Relaxed structures from a DFT study of these cases:
- the reaction Zr(OiPr)2* + F* + iPrOH(g) → Zr(OiPr)3* + HF(g) at a top Zr atom (originally bonded to 6 F; already out on the surface, 6.4 Å from its lattice site) on fluorinated monoclinic ZrO2(-111), with 18.0 F per nm²
- the reaction Zr(OiPr)3* + F* → Zr vacancy + ZrF(OiPr)3(g) at a top Zr atom (originally bonded to 6 F; already out on the surface, 6.4 Å from its lattice site) on fluorinated monoclinic ZrO2(-111), with 18.0 F per nm²
- the reaction Zr* + 4 F* → Zr vacancy + ZrF4(g) at a top Zr atom (originally bonded to 6 F; already out on the surface, 6.4 Å from its lattice site) on fluorinated monoclinic ZrO2(-111), with 18.0 F per nm²
- the reaction Zr* + 4 F* + 3 iPrOH(g) → Zr vacancy + ZrF(OiPr)3(g) + 3 HF(g) at a top Zr atom (originally bonded to 6 F; already out on the surface, 6.4 Å from its lattice site) on fluorinated monoclinic ZrO2(-111), with 18.0 F per nm²
- a top Zr atom (originally bonded to 6 F; already out on the surface, 6.4 Å from its lattice site) carrying 2 OiPr (the surface has 2 F fewer) on fluorinated monoclinic ZrO2(-111), with 18.0 F per nm²
- a top Zr atom (originally bonded to 6 F; already out on the surface, 6.4 Å from its lattice site) carrying 3 OiPr (the surface has 3 F fewer) on fluorinated monoclinic ZrO2(-111), with 18.0 F per nm²

They can include metastable forms and reference structures, such as a clean host or a free molecule. Learned potentials proposed many of the starting structures, and made any amorphous part.

A slab (C9F45H21O51Zr36), relaxed in r2SCAN+rVV10 with the first 48 atoms held:
162
Lattice="11.9703 0 0 -4.9808 11.1149 0 0 0 30" pbc="T T F"
F 9.416 1.998 6.005
F 3.769 5.708 6.004
F -1.879 9.416 6
F 6.556 1.361 6.582
F 0.907 5.067 6.582
F 7.224 8.771 6.582
F 2.499 2.951 6.812
F 8.819 6.657 6.812
F 3.168 10.36 6.813
F -0.054 2.424 6.918
F 6.268 6.127 6.92
F 0.618 9.832 6.919
F 1.662 0.015 7.116
F 7.983 3.722 7.116
F 2.332 7.427 7.116
F 10.669 0.321 7.457
F 5.018 4.027 7.457
F -0.633 7.733 7.457
Zr 9.733 2.516 7.792
Zr 4.082 6.221 7.793
Zr -1.568 9.925 7.79
O 4.276 0.652 7.855
O -1.375 4.358 7.854
O 4.945 8.062 7.856
Zr 6.382 0.217 8.083
Zr 0.73 3.923 8.081
Zr 7.05 7.628 8.082
Zr 3.832 2.529 8.253
Zr -1.818 6.235 8.253
Zr 4.502 9.94 8.254
F 8.421 0.907 8.529
F 2.77 4.612 8.528
F -2.88 8.319 8.529
Zr 0.496 0.382 8.725
Zr 6.815 4.087 8.724
Zr 1.165 7.793 8.724
F 1.828 2.098 8.913
F 8.149 5.802 8.914
F 2.499 9.507 8.915
O 5.924 2.207 8.965
O 0.273 5.912 8.964
O 6.593 9.617 8.966
O -0.662 2.122 9.224
O 5.658 5.827 9.225
O 0.008 9.533 9.225
O 8.57 3.279 9.473
O 2.92 6.984 9.473
O -2.73 10.69 9.473
O 3.84 2.951 10.211
O -1.813 6.639 10.211
O 4.531 10.405 10.195
O 6.67 0.243 10.537
O 1.003 3.942 10.545
O 7.342 7.635 10.563
O 0.225 0.301 10.828
O 6.552 4.007 10.82
O 0.898 7.701 10.847
Zr 5.543 2.027 11.145
Zr -0.112 5.743 11.169
Zr 6.224 9.436 11.157
O 4.25 0.463 11.287
Zr -0.264 2.361 11.288
Zr 6.038 6.075 11.346
O 4.911 7.872 11.255
Zr 0.395 9.782 11.349
O -1.4 4.147 11.366
Zr 8.611 3.543 11.486
Zr 2.969 7.25 11.516
Zr -2.685 10.96 11.537
O 9.751 1.75 11.619
O 4.07 5.44 11.568
O -1.571 9.148 11.567
Zr 8.456 0.153 11.771
Zr 2.81 3.843 11.815
Zr -2.84 7.57 11.806
O 2.473 9.317 12.037
O 1.743 1.9 12.083
O 8.091 5.558 12.105
O 7.337 2.002 12.338
O 1.676 5.663 12.388
O -3.965 9.399 12.37
O 4.548 2.949 12.715
O -1.159 6.611 12.709
O 5.143 10.29 12.684
F -0.198 2.681 13.405
O 6.041 6.45 13.399
O 0.479 10.12 13.395
O 2.714 0.091 13.639
O 3.264 7.438 13.631
F 8.807 3.71 13.697
O 2.442 3.685 13.943
O -3.261 7.421 13.92
O 8.077 0.027 13.959
Zr 2.166 9.223 14.142
Zr 1.469 1.682 14.227
Zr 7.68 5.554 14.195
F 0.787 7.561 14.205
O 0.176 0.144 14.286
Zr 7.539 2.014 14.616
F 0.05 5.242 14.631
Zr 2.067 5.717 14.569
F 6.254 8.838 14.606
Zr -3.559 9.466 14.646
O 6.542 3.863 14.652
Zr 5.227 10.878 14.71
O 5.624 1.43 14.783
F 9.74 1.716 14.789
Zr 4.575 3.349 14.77
Zr -1.262 6.98 14.792
O -1.502 8.986 14.883
O 4.123 5.339 14.957
Zr 4.866 7.201 15.169
Zr -0.652 10.873 15.154
F 3.96 9.248 15.329
F 3.226 1.822 15.451
F 9.361 5.524 15.471
F 6.693 6.288 15.827
F 1.171 9.816 15.797
F 2.625 7.211 15.919
F -2.84 10.913 15.961
F 0.879 2.366 16.109
F 8.125 8.562 16.313
F 1.905 4.716 16.351
F 7.829 1.934 16.503
F -0.459 6.977 16.543
F 5.679 10.767 16.567
F 4.467 0.009 17.041
O 4.329 3.353 16.979
F 4.956 7.572 17.031
H 6.283 3.937 17.281
Zr 2.321 2.966 17.591
C 5.427 3.669 17.908
H 5.957 1.577 18.082
H 4.761 5.715 18.192
H -2.681 10.409 18.267
H 0.233 5.426 18.38
H 2.401 6.612 18.388
O 2.332 1.311 18.485
H -0.002 0.089 18.697
C 5.75 2.433 18.718
C 5.045 4.844 18.778
O 1.681 4.1 18.974
C 2.123 0.025 19.061
C 0.913 5.288 19.228
H 6.625 2.626 19.341
C 1.836 6.487 19.311
H 4.911 2.184 19.375
H 4.218 4.577 19.442
H 5.896 5.124 19.402
H 1.246 7.392 19.467
C -4.296 11.045 19.529
H -0.832 10.996 19.777
H -4.491 10.053 19.939
H 2.533 6.378 20.145
C -1.846 10.934 20.171
H 0.488 0.674 20.305
H -0.522 4.187 20.407
C 0.113 5.07 20.497
H -1.983 9.947 20.617
H -0.522 5.936 20.692
H 3.004 0.572 20.952
H 0.784 4.931 21.346

A slab (C9F45H21O51Zr36), relaxed in r2SCAN+rVV10 with the first 48 atoms held:
162
Lattice="11.9703 0 0 -4.9808 11.1149 0 0 0 30" pbc="T T F"
F 9.416 1.998 6.005
F 3.769 5.708 6.004
F -1.879 9.416 6
F 6.556 1.361 6.582
F 0.907 5.067 6.582
F 7.224 8.771 6.582
F 2.499 2.951 6.812
F 8.819 6.657 6.812
F 3.168 10.36 6.813
F -0.054 2.424 6.918
F 6.268 6.127 6.92
F 0.618 9.832 6.919
F 1.662 0.015 7.116
F 7.983 3.722 7.116
F 2.332 7.427 7.116
F 10.669 0.321 7.457
F 5.018 4.027 7.457
F -0.633 7.733 7.457
Zr 9.733 2.516 7.792
Zr 4.082 6.221 7.793
Zr -1.568 9.925 7.79
O 4.276 0.652 7.855
O -1.375 4.358 7.854
O 4.945 8.062 7.856
Zr 6.382 0.217 8.083
Zr 0.73 3.923 8.081
Zr 7.05 7.628 8.082
Zr 3.832 2.529 8.253
Zr -1.818 6.235 8.253
Zr 4.502 9.94 8.254
F 8.421 0.907 8.529
F 2.77 4.612 8.528
F -2.88 8.319 8.529
Zr 0.496 0.382 8.725
Zr 6.815 4.087 8.724
Zr 1.165 7.793 8.724
F 1.828 2.098 8.913
F 8.149 5.802 8.914
F 2.499 9.507 8.915
O 5.924 2.207 8.965
O 0.273 5.912 8.964
O 6.593 9.617 8.966
O -0.662 2.122 9.224
O 5.658 5.827 9.225
O 0.008 9.533 9.225
O 8.57 3.279 9.473
O 2.92 6.984 9.473
O -2.73 10.69 9.473
O 3.83 2.949 10.211
O -1.794 6.661 10.212
O 4.534 10.411 10.191
O 6.657 0.23 10.521
O 7.336 7.659 10.536
O 1.022 3.938 10.561
O 0.232 0.307 10.83
O 6.545 4.011 10.84
O 0.901 7.708 10.847
Zr 5.533 2.033 11.144
Zr 6.223 9.442 11.149
Zr -0.104 5.731 11.155
O 4.904 7.883 11.241
O 4.245 0.454 11.304
Zr -0.27 2.358 11.29
O -1.388 4.152 11.311
Zr 6.036 6.084 11.336
Zr 0.393 9.785 11.351
Zr 8.616 3.577 11.546
Zr 2.969 7.266 11.506
Zr -2.685 10.954 11.544
O 4.055 5.449 11.578
O -1.565 9.14 11.59
O 9.757 1.748 11.65
Zr 8.455 0.152 11.751
Zr 2.828 3.838 11.823
Zr -2.863 7.572 11.782
O 8.095 5.633 12.033
O 1.758 1.883 12.132
O 2.462 9.333 12.056
O 7.308 1.954 12.319
O 1.659 5.687 12.399
O -3.977 9.393 12.364
O 4.531 2.922 12.718
O -1.153 6.575 12.74
O 5.149 10.287 12.685
F -0.183 2.72 13.383
O 6.039 6.438 13.377
O 0.469 10.103 13.431
O 8.754 3.742 13.634
O 3.275 7.465 13.617
O -2.284 11.113 13.661
O 8.115 0.063 13.949
O -3.23 7.444 13.91
O 2.433 3.739 13.957
Zr 7.706 5.479 14.141
Zr 1.487 1.716 14.248
Zr 2.189 9.253 14.167
O 0.188 0.175 14.28
F 0.756 7.546 14.252
Zr 7.724 2.161 14.467
Zr 2.116 5.789 14.52
F 5.629 1.382 14.63
O 6.497 3.839 14.614
F 6.283 8.862 14.59
Zr -3.573 9.483 14.642
F 0.01 5.147 14.738
Zr -1.296 6.98 14.747
Zr 5.237 10.912 14.699
Zr 4.53 3.445 14.828
F 9.806 1.767 14.876
O 4.098 5.405 14.971
O -1.485 8.949 15.037
Zr 4.931 7.23 15.172
Zr -0.694 10.832 15.162
F 3.305 1.781 15.332
F 4.01 9.271 15.326
F 9.344 5.553 15.469
F 6.724 6.279 15.786
F 1.162 9.829 15.815
F 0.608 2.628 15.911
F 2.601 7.35 15.872
F -2.856 10.934 15.985
F 7.607 1.669 16.315
F 1.908 4.9 16.345
F 8.124 8.572 16.313
F 5.71 10.773 16.551
F 4.783 3.283 16.723
O -0.523 6.515 16.708
F 4.481 0.086 17.018
Zr -0.12 4.374 16.981
F 4.963 7.498 17.043
O 10.16 3.638 17.445
H -1.056 8.402 17.363
H 7.566 3.964 17.499
C -0.745 7.459 17.821
H 9.075 1.992 17.927
H 1.344 8.001 17.884
H 2.737 2.378 17.986
H -2.779 6.79 18.114
C 9.286 2.971 18.362
C 7.995 3.758 18.48
O 0.744 4.108 18.628
C 0.558 7.665 18.558
H 3.349 4.736 18.674
C -1.868 6.944 18.693
H 1.359 1.557 18.756
C 2.203 2.228 18.927
H 7.257 3.183 19.04
H 8.164 4.707 18.992
H 0.877 6.735 19.035
H -1.584 6.003 19.174
H 0.419 8.421 19.332
C 1.743 3.559 19.493
H -2.084 7.67 19.478
H 2.893 1.743 19.619
H 10.89 2.194 19.587
C 2.884 4.547 19.643
C 9.978 2.78 19.699
H 10.235 3.742 20.148
H 2.537 5.493 20.061
H 3.641 4.135 20.311
H 9.311 2.25 20.381
H 1.25 3.403 20.461

A slab (C9F45H21O51Zr36), relaxed in r2SCAN+rVV10 with the first 48 atoms held:
162
Lattice="11.9703 0 0 -4.9808 11.1149 0 0 0 30" pbc="T T F"
F 9.416 1.998 6.005
F 3.769 5.708 6.004
F -1.879 9.416 6
F 6.556 1.361 6.582
F 0.907 5.067 6.582
F 7.224 8.771 6.582
F 2.499 2.951 6.812
F 8.819 6.657 6.812
F 3.168 10.36 6.813
F -0.054 2.424 6.918
F 6.268 6.127 6.92
F 0.618 9.832 6.919
F 1.662 0.015 7.116
F 7.983 3.722 7.116
F 2.332 7.427 7.116
F 10.669 0.321 7.457
F 5.018 4.027 7.457
F -0.633 7.733 7.457
Zr 9.733 2.516 7.792
Zr 4.082 6.221 7.793
Zr -1.568 9.925 7.79
O 4.276 0.652 7.855
O -1.375 4.358 7.854
O 4.945 8.062 7.856
Zr 6.382 0.217 8.083
Zr 0.73 3.923 8.081
Zr 7.05 7.628 8.082
Zr 3.832 2.529 8.253
Zr -1.818 6.235 8.253
Zr 4.502 9.94 8.254
F 8.421 0.907 8.529
F 2.77 4.612 8.528
F -2.88 8.319 8.529
Zr 0.496 0.382 8.725
Zr 6.815 4.087 8.724
Zr 1.165 7.793 8.724
F 1.828 2.098 8.913
F 8.149 5.802 8.914
F 2.499 9.507 8.915
O 5.924 2.207 8.965
O 0.273 5.912 8.964
O 6.593 9.617 8.966
O -0.662 2.122 9.224
O 5.658 5.827 9.225
O 0.008 9.533 9.225
O 8.57 3.279 9.473
O 2.92 6.984 9.473
O -2.73 10.69 9.473
O 3.839 2.956 10.227
O -1.808 6.641 10.203
O 4.529 10.418 10.175
O 6.663 0.26 10.535
O 7.333 7.622 10.525
O 1.018 3.927 10.568
O 0.227 0.31 10.827
O 6.554 4.008 10.819
O 0.895 7.699 10.848
Zr 6.223 9.418 11.113
Zr 5.531 2.048 11.165
Zr -0.088 5.736 11.168
O 4.908 7.864 11.236
O 4.249 0.462 11.285
Zr -0.248 2.354 11.313
O -1.391 4.15 11.348
Zr 6.023 6.069 11.337
Zr 0.383 9.785 11.351
Zr 8.623 3.558 11.474
Zr 2.959 7.242 11.54
Zr -2.694 10.974 11.542
O 9.755 1.753 11.631
O 4.07 5.43 11.585
O -1.57 9.148 11.584
Zr 8.427 0.166 11.726
Zr -2.854 7.573 11.768
Zr 2.805 3.837 11.868
O 2.443 9.336 12.036
O 1.774 1.884 12.132
O 8.079 5.571 12.101
O -3.986 9.381 12.32
O 7.359 2.028 12.37
O 1.678 5.662 12.396
O 5.105 10.267 12.614
O -1.18 6.625 12.684
O 4.574 2.918 12.761
F -0.138 2.72 13.395
O 6.015 6.428 13.406
O 0.477 10.165 13.42
O 2.71 0.002 13.631
O 3.328 7.523 13.616
F 8.922 3.769 13.681
O 8.087 0.059 13.922
O -3.268 7.46 13.899
O 2.43 3.697 13.997
O 0.186 0.133 14.13
F 0.789 7.579 14.089
Zr 7.661 5.576 14.189
Zr 2.187 9.223 14.157
Zr 1.501 1.682 14.32
F -0.046 5.21 14.524
Zr 5.232 10.9 14.543
Zr 7.846 2.067 14.603
O 6.647 3.812 14.607
F 6.233 8.847 14.56
Zr -3.588 9.496 14.588
Zr 1.965 5.696 14.715
Zr -1.264 6.984 14.722
Zr 4.605 3.49 14.819
F 5.834 1.361 14.887
O 9.834 1.722 14.868
O 4.067 5.394 15.015
O -1.546 8.994 14.992
Zr -0.687 10.809 15.131
Zr 4.843 7.25 15.181
F 3.432 1.778 15.259
F 3.978 9.344 15.367
F 9.354 5.593 15.466
F 6.684 6.323 15.819
F 1.158 9.815 15.801
F 2.591 7.352 15.868
F -2.955 11.092 15.89
F 0.377 2.181 15.997
F 8.025 8.727 16.31
F 1.752 4.795 16.381
F -0.234 7.012 16.362
F 5.711 10.983 16.513
O 8.167 1.885 16.661
F 4.867 3.309 16.714
F 4.427 0.047 17.003
Zr 10.399 2.076 17.009
F 4.93 7.603 17.042
H 6.214 1.693 17.313
O -1.529 3.906 17.492
H 2.427 10.672 17.716
C 7.203 1.708 17.765
H -2.721 6.239 17.833
H -0.318 5.484 17.869
H 7.169 3.828 18.159
H -4.122 10.653 18.152
C 7.484 0.38 18.427
C -1.088 4.926 18.4
H 1.534 1.092 18.676
O 10.893 1.364 18.694
C 7.314 2.891 18.697
C -2.247 5.847 18.732
H 8.477 0.372 18.88
C 0.997 0.2 19.007
H 5.625 9.85 19.118
H 6.746 0.205 19.212
H 8.289 2.909 19.194
H 8.966 5.323 19.32
H -1.884 6.694 19.317
H 0.363 3.658 19.379
H 6.541 2.819 19.464
C 11.627 0.565 19.619
C -0.481 4.298 19.64
H -3.363 10.799 19.742
C 5.838 10.455 20.002
H -1.219 3.7 20.179
H -0.12 5.087 20.304
H -0.185 1.195 20.505
H 4.897 10.735 20.478
H 6.405 9.845 20.707

A slab (C9F45H21O51Zr36), relaxed in r2SCAN+rVV10 with the first 48 atoms held:
162
Lattice="11.9703 0 0 -4.9808 11.1149 0 0 0 30" pbc="T T F"
F 9.416 1.998 6.005
F 3.769 5.708 6.004
F -1.879 9.416 6
F 6.556 1.361 6.582
F 0.907 5.067 6.582
F 7.224 8.771 6.582
F 2.499 2.951 6.812
F 8.819 6.657 6.812
F 3.168 10.36 6.813
F -0.054 2.424 6.918
F 6.268 6.127 6.92
F 0.618 9.832 6.919
F 1.662 0.015 7.116
F 7.983 3.722 7.116
F 2.332 7.427 7.116
F 10.669 0.321 7.457
F 5.018 4.027 7.457
F -0.633 7.733 7.457
Zr 9.733 2.516 7.792
Zr 4.082 6.221 7.793
Zr -1.568 9.925 7.79
O 4.276 0.652 7.855
O -1.375 4.358 7.854
O 4.945 8.062 7.856
Zr 6.382 0.217 8.083
Zr 0.73 3.923 8.081
Zr 7.05 7.628 8.082
Zr 3.832 2.529 8.253
Zr -1.818 6.235 8.253
Zr 4.502 9.94 8.254
F 8.421 0.907 8.529
F 2.77 4.612 8.528
F -2.88 8.319 8.529
Zr 0.496 0.382 8.725
Zr 6.815 4.087 8.724
Zr 1.165 7.793 8.724
F 1.828 2.098 8.913
F 8.149 5.802 8.914
F 2.499 9.507 8.915
O 5.924 2.207 8.965
O 0.273 5.912 8.964
O 6.593 9.617 8.966
O -0.662 2.122 9.224
O 5.658 5.827 9.225
O 0.008 9.533 9.225
O 8.57 3.279 9.473
O 2.92 6.984 9.473
O -2.73 10.69 9.473
O 3.83 2.947 10.211
O -1.794 6.657 10.218
O 4.534 10.411 10.186
O 6.654 0.232 10.515
O 7.334 7.656 10.536
O 1.022 3.939 10.568
O 0.231 0.306 10.829
O 6.546 4.012 10.841
O 0.902 7.706 10.849
Zr 5.534 2.033 11.142
Zr 6.22 9.439 11.146
Zr -0.105 5.734 11.167
O 4.901 7.883 11.247
O 4.246 0.452 11.306
Zr -0.267 2.358 11.291
O -1.386 4.155 11.322
Zr 6.036 6.083 11.338
Zr 0.391 9.784 11.344
Zr 8.616 3.578 11.547
Zr 2.968 7.262 11.51
Zr -2.685 10.948 11.538
O 9.758 1.753 11.643
O 4.051 5.448 11.576
O -1.567 9.136 11.579
Zr 8.457 0.16 11.743
Zr 2.828 3.836 11.828
Zr -2.86 7.568 11.79
O 8.099 5.634 12.036
O 2.457 9.341 12.048
O 1.765 1.873 12.127
O 7.309 1.956 12.317
O 1.658 5.687 12.41
O -3.979 9.386 12.358
O 4.535 2.918 12.719
O 5.139 10.297 12.67
O -1.141 6.592 12.763
F -0.174 2.71 13.38
O 6.034 6.424 13.375
O 0.446 10.072 13.431
O 8.754 3.744 13.637
O 3.255 7.472 13.626
O -2.277 11.093 13.654
O 8.11 0.065 13.944
O -3.229 7.444 13.925
O 2.43 3.723 13.958
Zr 7.698 5.478 14.142
Zr 2.186 9.264 14.149
O 0.181 0.162 14.247
Zr 1.495 1.691 14.24
F 0.764 7.54 14.338
Zr 7.732 2.161 14.473
Zr 2.116 5.773 14.533
F 6.24 8.848 14.525
F 5.641 1.368 14.645
O 6.501 3.832 14.624
Zr -3.594 9.478 14.627
F 0.008 5.125 14.73
Zr 5.231 10.9 14.689
Zr 4.535 3.435 14.826
Zr -1.293 6.972 14.785
F 9.818 1.76 14.854
O 4.105 5.392 14.95
O -1.509 8.935 15.097
Zr 4.916 7.229 15.193
Zr -0.702 10.816 15.166
F 3.316 1.766 15.323
F 3.989 9.275 15.339
F 9.328 5.562 15.482
F 6.714 6.278 15.786
F 1.183 9.87 15.806
F 0.586 2.568 15.903
F 2.67 7.282 15.912
F -2.887 10.957 15.962
F 7.654 1.7 16.332
F 1.908 4.853 16.341
F 7.964 8.652 16.3
F 5.73 10.768 16.533
F 4.776 3.274 16.725
O -0.501 6.426 16.736
F 4.447 0.048 17.028
Zr -0.124 4.293 16.965
F 5 7.53 17.057
H 7.483 4.118 17.292
O 10.105 3.696 17.449
H -1.759 8.77 17.639
H 0.776 8.604 17.813
H -2.753 7.324 17.893
H 2.731 2.23 17.952
H 8.862 2.248 18.142
C -0.621 6.992 18.09
C -1.855 7.851 18.216
C 7.911 4.162 18.293
H 1.531 7.076 18.295
C 9.133 3.272 18.408
C 0.66 7.716 18.436
H 8.167 5.2 18.517
O 0.754 3.974 18.599
H 1.345 1.418 18.716
H 3.372 4.569 18.656
H -0.737 6.124 18.759
C 2.196 2.08 18.892
H 7.135 3.834 18.987
H -1.99 8.138 19.261
C 1.745 3.413 19.462
H 0.627 8.036 19.48
H 2.881 1.583 19.581
C 2.886 4.4 19.618
H 10.63 2.658 19.841
C 9.742 3.29 19.797
H 2.526 5.352 20.009
H 10.027 4.307 20.083
H 3.63 4.002 20.311
H 1.25 3.257 20.429
H 9.017 2.92 20.523

A slab (C9F45H21O51Zr36), relaxed in r2SCAN+rVV10 with the first 48 atoms held:
162
Lattice="11.9703 0 0 -4.9808 11.1149 0 0 0 30" pbc="T T F"
F 9.416 1.998 6.005
F 3.769 5.708 6.004
F -1.879 9.416 6
F 6.556 1.361 6.582
F 0.907 5.067 6.582
F 7.224 8.771 6.582
F 2.499 2.951 6.812
F 8.819 6.657 6.812
F 3.168 10.36 6.813
F -0.054 2.424 6.918
F 6.268 6.127 6.92
F 0.618 9.832 6.919
F 1.662 0.015 7.116
F 7.983 3.722 7.116
F 2.332 7.427 7.116
F 10.669 0.321 7.457
F 5.018 4.027 7.457
F -0.633 7.733 7.457
Zr 9.733 2.516 7.792
Zr 4.082 6.221 7.793
Zr -1.568 9.925 7.79
O 4.276 0.652 7.855
O -1.375 4.358 7.854
O 4.945 8.062 7.856
Zr 6.382 0.217 8.083
Zr 0.73 3.923 8.081
Zr 7.05 7.628 8.082
Zr 3.832 2.529 8.253
Zr -1.818 6.235 8.253
Zr 4.502 9.94 8.254
F 8.421 0.907 8.529
F 2.77 4.612 8.528
F -2.88 8.319 8.529
Zr 0.496 0.382 8.725
Zr 6.815 4.087 8.724
Zr 1.165 7.793 8.724
F 1.828 2.098 8.913
F 8.149 5.802 8.914
F 2.499 9.507 8.915
O 5.924 2.207 8.965
O 0.273 5.912 8.964
O 6.593 9.617 8.966
O -0.662 2.122 9.224
O 5.658 5.827 9.225
O 0.008 9.533 9.225
O 8.57 3.279 9.473
O 2.92 6.984 9.473
O -2.73 10.69 9.473
O 3.831 2.949 10.211
O -1.794 6.658 10.218
O 4.534 10.414 10.185
O 6.654 0.232 10.514
O 7.335 7.655 10.535
O 1.022 3.94 10.567
O 0.231 0.306 10.829
O 6.546 4.013 10.84
O 0.903 7.707 10.849
Zr 5.535 2.034 11.143
Zr 6.221 9.439 11.143
Zr -0.104 5.733 11.165
O 4.902 7.882 11.244
O 4.246 0.452 11.302
Zr -0.266 2.358 11.292
O -1.386 4.155 11.321
Zr 6.037 6.083 11.338
Zr 0.39 9.785 11.343
Zr 8.616 3.577 11.547
Zr 2.969 7.263 11.509
Zr -2.685 10.95 11.538
O 9.759 1.752 11.646
O 4.052 5.448 11.578
O -1.567 9.137 11.58
Zr 8.454 0.162 11.742
Zr 2.83 3.834 11.829
Zr -2.86 7.569 11.788
O 8.1 5.633 12.037
O 2.458 9.344 12.05
O 1.765 1.875 12.128
O 7.31 1.957 12.315
O 1.659 5.687 12.408
O -3.979 9.386 12.354
O 4.532 2.912 12.72
O 5.133 10.293 12.667
O -1.14 6.592 12.761
F -0.173 2.716 13.382
O 6.037 6.429 13.374
O 0.448 10.079 13.431
O 8.759 3.742 13.639
O 3.257 7.473 13.624
O -2.276 11.095 13.651
O -3.227 7.447 13.924
O 8.113 0.073 13.95
O 2.432 3.723 13.958
Zr 7.701 5.48 14.142
Zr 2.186 9.267 14.149
O 0.18 0.166 14.229
Zr 1.496 1.693 14.244
F 0.764 7.547 14.327
Zr 7.738 2.168 14.482
Zr 2.118 5.776 14.529
F 6.243 8.847 14.514
O 6.498 3.838 14.606
Zr -3.595 9.483 14.624
F 5.652 1.372 14.663
F 0.01 5.128 14.726
Zr 5.235 10.898 14.677
Zr 4.537 3.438 14.829
Zr -1.292 6.979 14.78
F 9.823 1.757 14.872
O 4.106 5.396 14.947
O -1.511 8.942 15.098
Zr 4.92 7.23 15.188
Zr -0.702 10.821 15.165
F 3.321 1.766 15.323
F 3.992 9.272 15.332
F 9.338 5.558 15.477
F 6.719 6.276 15.787
F 1.192 9.885 15.804
F 0.582 2.572 15.906
F 2.662 7.284 15.91
F -2.901 10.972 15.953
F 1.909 4.847 16.334
F 7.962 8.659 16.296
F 7.667 1.793 16.358
F 5.748 10.733 16.516
F 4.77 3.286 16.728
O -0.486 6.443 16.721
F 4.438 0.036 17.03
Zr -0.128 4.31 16.954
F 4.994 7.523 17.054
O 10.113 3.749 17.513
H -1.906 8.687 17.676
H 0.623 8.722 17.79
H -2.78 7.157 17.88
H 9.608 1.214 18.046
H 8.21 3.279 18.069
C -0.628 6.996 18.078
H 2.61 3.04 18.222
C -1.929 7.746 18.225
H 1.51 7.261 18.26
C 0.59 7.826 18.41
C 9.206 3.281 18.519
O 0.815 3.976 18.565
H 3.076 5.43 18.572
H -0.656 6.121 18.748
C 9.593 1.871 18.913
C 2.104 3.559 19.045
H -2.091 7.986 19.278
H 10.584 1.87 19.373
C 2.916 4.778 19.432
H 8.957 5.249 19.383
H 0.541 8.141 19.454
H 8.875 1.472 19.632
C 9.236 4.241 19.694
H 3.895 4.468 19.802
H 1.293 1.741 19.873
H -1.736 4.263 20.138
C 1.89 2.595 20.194
H 2.407 5.34 20.218
H 8.528 3.916 20.458
H 2.85 2.226 20.556
H 1.375 3.096 21.017
